C1 Fe1 Ga1 Ho1 Mn1 (C2/m, no. 12) by r2SCAN (remark: 4f levels left out) -> theoretical Eg 0.00 eV
As4 Ba1 K1 Li2 Nb2 (P-4m2, no. 115) by r2SCAN -> heat of formation -0.74 eV atom⁻¹
Cd2NiO2(OH)2 (R-3m) by HSE06 -> theoretical Eg 2.34 eV
chromium iridium oxide CrIr2O7 (Cmc21, no. 36) by r2SCAN+rVV10 -> heat of formation -1.17 eV atom⁻¹
H1 N1 O5 Si3 (Cm, no. 8) by r2SCAN+rVV10 -> incompressibility 23 GPa
aluminum tantalum nitride AlTa3N6 (Ia-3, no. 206) by r2SCAN+rVV10 -> density 9.83 g/cm³, energy relative to the most stable decomposition products 73 meV per atom, atomisation energy per atom 7.07 eV atom⁻¹
yttrium oxide carbodiimide (Y2O2(CN2)) (P-3m1, no. 164) by r2SCAN -> heat of formation -2.40 eV atom⁻¹
tantalum niobium iron arsenide TaNb4Fe4As4 (I4/m, no. 87) by r2SCAN -> shear elastic modulus 60 GPa, Young's modulus (Y) 162 GPa